Calculated properties

| crystal | system | functional | remark | result |
|---|---|---|---|---|
| S-doped AlP (F-43m, 3.8×10²⁰ cm⁻³, 1.56% of P sites substituted) | periodic array of neutral dopants, at the undoped r2SCAN lattice, no spin-orbit coupling | DFT (r2SCAN) | not checked against measurements | electron–dopant scattering potential (rms matrix element × cell volume) for states 1.15 Å⁻¹ apart and 0.00 eV from the band edge 65 eV Å³ |
| ZnO (P63mc) with P on 6.25% of the Zn sites (2.6×10²¹ cm⁻³) | periodic array of neutral dopants, at the undoped r2SCAN lattice, site symmetry m, no spin-orbit coupling | TASK on r²SCAN geometries | not checked against measurements | electron–dopant scattering potential (rms matrix element × cell volume) for states 0.60 Å⁻¹ apart and 1.05 eV from the band edge 180 eV Å³ |
| cubic BN (F-43m) with C on 1.56% of the B sites (1.3×10²¹ cm⁻³) | periodic array of neutral dopants, at the undoped r2SCAN lattice, site symmetry 3m, no spin-orbit coupling | DFT (r2SCAN) | not checked against measurements | electron–dopant scattering potential (rms matrix element × cell volume) for states 1.74 Å⁻¹ apart and 0.00 eV from the band edge 64 eV Å³ |
| Nb-doped InGaZnO₄ (R3m, 6.25% of In sites, 7.7×10²⁰ cm⁻³) | crystal with Ga and Zn in separate layers, periodic array of neutral dopants, at the undoped r2SCAN lattice, site symmetry 3m, no spin-orbit coupling | DFT (r2SCAN) | not checked against measurements; another form is close in energy, and other methods may prefer it; its carriers are neither clearly free nor bound | electron–dopant scattering potential (rms matrix element × cell volume) for states 0.60 Å⁻¹ apart and 1.09 eV from the band edge 53 eV Å³ |
| P63mc phase of GaN incorporating 1.2×10²¹ Cl atoms per cm³ in place of 2.78% of its N atoms | periodic array of neutral dopants, at the undoped r2SCAN lattice, no spin-orbit coupling | LAK on r²SCAN geometries | not checked against measurements | electron–dopant scattering potential (rms matrix element × cell volume) for states 0.61 Å⁻¹ apart and 1.21 eV from the band edge 91 eV Å³ |
| Se-substituted 2H-MoS₂ (P63/mmc, 6.25% of the S sublattice, 2.3×10²¹ dopants/cm³) | bulk layered crystal, periodic array of neutral dopants, at the undoped r2SCAN+rVV10 lattice, no spin-orbit coupling | LAK on r²SCAN+rVV10 geometries | not checked against measurements | electron–dopant scattering potential (rms matrix element × cell volume) for states 1.14 Å⁻¹ apart and 0.02 eV from the band edge 5 eV Å³ |
| F-43m BP with [O_P] = 1.3×10²¹ cm⁻³ (3.12% of P sites) | periodic array of neutral dopants, at the undoped r2SCAN lattice, site symmetry 3m, no spin-orbit coupling | HSE06 on r²SCAN geometries | not checked against measurements | electron–dopant scattering potential (rms matrix element × cell volume) for states 0.69 Å⁻¹ apart and 0.04 eV from the band edge 92 eV Å³ |
| Si₃Ge (space group P-4m2) in which Bi replaces 3.12% of the Ge atoms (3.8×10²⁰ cm⁻³) | ordered alloy, periodic array of neutral dopants, at the undoped r2SCAN lattice, no spin-orbit coupling | DFT (r2SCAN) | not checked against measurements | electron–dopant scattering potential (rms matrix element × cell volume) for states 0.57 Å⁻¹ apart and 0.21 eV from the band edge 52 eV Å³ |
| P-3m1 HfS₂ doped with 1.7×10^21 cm^-3 Br on S sites (5.56% substitution) | bulk layered crystal, periodic array of neutral dopants, at the undoped r2SCAN+rVV10 lattice, no spin-orbit coupling | TASK on r²SCAN+rVV10 geometries | not checked against measurements | electron–dopant scattering potential (rms matrix element × cell volume) for states 0.76 Å⁻¹ apart and 0.17 eV from the band edge 23 eV Å³ |
| Se-substituted GaAlAs₂ (P-4m2, 6.25% of the As sublattice, dopant concentration 1.4×10²¹ cm⁻³) | ordered alloy, periodic array of neutral dopants, at the undoped r2SCAN lattice, no spin-orbit coupling | TASK on r²SCAN geometries | not checked against measurements | electron–dopant scattering potential (rms matrix element × cell volume) for states 1.11 Å⁻¹ apart and 0.00 eV from the band edge 40 eV Å³ |
| F-43m ZnSe with [I_Se] = 1.4×10²¹ cm⁻³ (6.25% of Se sites) | periodic array of neutral dopants, at the undoped r2SCAN lattice, no spin-orbit coupling | DFT (r2SCAN) | not checked against measurements | electron–dopant scattering potential (rms matrix element × cell volume) for states 1.11 Å⁻¹ apart and 1.25 eV from the band edge 29 eV Å³ |
| W-doped InGaZnO₄ (R3m, 6.25% of Ga sites, 7.7×10²⁰ cm⁻³) | crystal with Ga and Zn in separate layers, periodic array of neutral dopants, at the undoped r2SCAN lattice, site symmetry 3m, no spin-orbit coupling | DFT (r2SCAN) | not checked against measurements; another form is close in energy, and other methods may prefer it | electron–dopant scattering potential (rms matrix element × cell volume) for states 0.60 Å⁻¹ apart and 1.09 eV from the band edge 36 eV Å³ |
| wurtzite CdSe (P63mc) with Cl on 2.78% of the Se sites (4.9×10²⁰ cm⁻³) | periodic array of neutral dopants, at the undoped r2SCAN+rVV10 lattice, no spin-orbit coupling | LAK on r²SCAN geometries | not checked against measurements | electron–dopant scattering potential (rms matrix element × cell volume) for states 0.45 Å⁻¹ apart and 0.98 eV from the band edge 83 eV Å³ |
| F_O-doped rutile-type GeO₂ (P42/mnm) at 3.12% O-site occupancy (2.2×10^21 cm^-3) | periodic array of neutral dopants, at the undoped r2SCAN lattice, no spin-orbit coupling | DFT (r2SCAN) | not checked against measurements | electron–dopant scattering potential (rms matrix element × cell volume) for states 0.90 Å⁻¹ apart and 1.89 eV from the band edge 31 eV Å³ |